Computed values

Formula, Symmetry, Case, Method, Maximum host-atom displacement [Å]
Pd7Cu3 intermetallic, "C2/m, #12", "neutral O in an interstitial position (O_i), 30-atom host supercell", r2SCAN meta-GGA, 0.266
C1 Ge5 Si6, "P1, #1", "neutral Si-site vacancy (V_Si) (site 2 of 3), 36-atom host supercell", r2SCAN meta-GGA, 0.448
Cd3 S2 Te2 Zn1, "P3m1, #156", "neutral Zn-site vacancy (V_Zn), 32-atom host supercell", r2SCAN meta-GGA, 0.125
Cu3Al intermetallic, "P63/mmc, #194", "neutral H in an interstitial position (H_i), 24-atom host supercell", r2SCAN meta-GGA, 0.037
Ca2AgN (calcium silver nitride), "Cmcm, #63", "neutral interstitial Ag (Ag_i), 32-atom host supercell", r2SCAN meta-GGA, 0.895
N1 O1 Sc2, "R-3m, #166", "neutral B in an interstitial position (B_i), 28-atom host supercell", r2SCAN meta-GGA, 1.459
B4 In1 P5, "Cm, #8", "neutral interstitial P (P_i), 30-atom host supercell", r2SCAN meta-GGA, 1.021
Zr5N5O2, C2/m, "neutral C interstitial, 36-atom cell", r2SCAN meta-GGA, 0.250
Br9 Cs5 Nb2 S4, "Immm, #71", "neutral H in an interstitial position (H_i), 40-atom host supercell", r2SCAN meta-GGA, 1.025
F3 Mo1 Na3 O3, "R3, #146", "neutral He in an interstitial position (He_i), 30-atom host supercell", HSE06 hybrid DFT, 0.085
Hf3TiIr12, P4/mmm, "neutral C interstitial, 32-atom cell", r2SCAN meta-GGA, 0.093
C1 Nb6 P2, "C2/m, #12", "neutral Nb-site vacancy (V_Nb) (14-fold site), 27-atom host supercell", r2SCAN meta-GGA, 0.078
InMnGaF6 (indium manganese gallium fluoride), "P312, #149", "neutral H in an interstitial position (H_i), 27-atom host supercell", r2SCAN meta-GGA, 1.927
HfRh2Al5 intermetallic, "I4/mmm, #139", "neutral interstitial Al (Al_i), 40-atom host supercell", r2SCAN meta-GGA, 1.166
Nb3Pd, Pm-3n, "neutral H interstitial, 32-atom cell", r2SCAN meta-GGA, 0.160
SrScPd2Al, I-4m2, "neutral O interstitial, 25-atom cell", r2SCAN meta-GGA, 0.455
FeSO4 (ferrous sulfate), "Pnma, #62", "neutral Li in an interstitial position (Li_i), 48-atom host supercell", r2SCAN meta-GGA, 0.184
Ag2 Si1 Sn1 Te4, "Fmm2, #42", "neutral interstitial Ag (Ag_i), 32-atom host supercell", r2SCAN meta-GGA, 1.654
Heusler NbCo2Al, "Fm-3m, #225", "neutral H in an interstitial position (H_i), 32-atom host supercell", r2SCAN meta-GGA, 0.112
Ca6ZrSe8 (calcium zirconium selenide), "Fm-3m, #225", "neutral H in an interstitial position (H_i), 30-atom host supercell", r2SCAN meta-GGA, 0.455
Ti5Si3 (pentatitanium trisilicide), "I4/mcm, #140", "neutral B in an interstitial position (B_i), 32-atom host supercell", r2SCAN meta-GGA, 0.342
Ba3Ir4In4, I-42m, "neutral N interstitial, 33-atom cell", r2SCAN meta-GGA, 0.182
Ba2Ag4Sn3Ge (barium silver tin germanide), "P-4m2, #115", "neutral interstitial Ge (Ge_i), 30-atom host supercell", DFT (PBEsol), 1.298
SnSi6 (tin silicide), "C2/m, #12", "neutral Li in an interstitial position (Li_i), 42-atom host supercell", r2SCAN meta-GGA, 0.079